Calculations on K_Ba in orthorhombic BaNiO2 (Cmcm, #63) (in the growth that favours it most) with r2SCAN with HSE06 band edges (remark: further charges may be stable) yield a defect formation energy of the -1 charge state for E$_{F}$ at the valence band edge of 0.84 eV.

Calculations on arsenic replacing phosphorus in monoclinic BaP$_{3}$ (barium phosphide) (No. 12) (Wyckoff 8j, (x, y, z) = (0.08, 0.27, 0.71), defect E$_{f}$ minimized over growth conditions) with r2SCAN+rVV10 with HSE06 band edges yield a defect formation energy of the +2 charge state for E$_{F}$ at the valence band edge of 0.74 eV, a defect formation energy of the +1 charge state for E$_{F}$ at the valence band edge of 0.32 eV and a defect formation energy of the 0 charge state for E$_{F}$ at the valence band edge of 0.09 eV.

Calculations on an oxygen-site vacancy in trigonal Ba$_{3}$ZnNb$_{2}$O$_{9}$ (barium zinc niobium oxide) (No. 164) (Wyckoff position 6i (0.17, 0.83, 0.68), at the chemical potential limit that most favours the defect) with r2SCAN with HSE06 band edges (remark: further charges may be stable) yield a defect formation energy of the +2 charge state for E$_{F}$ at the valence band edge of -5.16 eV, a defect formation energy of the +1 charge state for E$_{F}$ at the valence band edge of -1.53 eV and a defect formation energy of the 0 charge state for E$_{F}$ at the valence band edge of 2.27 eV.

With r2SCAN+rVV10 with HSE06 band edges, we obtain for a lanthanum-site vacancy in half-Heusler LaPdBi (under the most favorable growth conditions for the defect) a defect formation energy of the 0 charge state for E$_{F}$ at the valence band edge of 2.72 eV, a defect formation energy of the -1 charge state for E$_{F}$ at the valence band edge of 2.73 eV, a defect formation energy of the -2 charge state for E$_{F}$ at the valence band edge of 2.77 eV and a defect formation energy of the -3 charge state for E$_{F}$ at the valence band edge of 2.85 eV.